compound & case & theory & remark & estimated outward kinetic energy of the ejected GeH after a recoil of 7.214 eV [eV] & estimated outward kinetic energy of the ejected GeH after a recoil of 8.182 eV [eV] \\
\hline
Ge(111), with one H on each top Ge atom & recoil ejection of GeH from the surface, kick along the outward normal to the group GeH as a whole, which has 3 Ge-Ge bonds to the surface and whose Ge lies 1.55 Å below the highest atom, 1.25 nm² cell at 0 K & r²SCAN molecular dynamics & not checked against measurements & 0.41 & 1.46 \\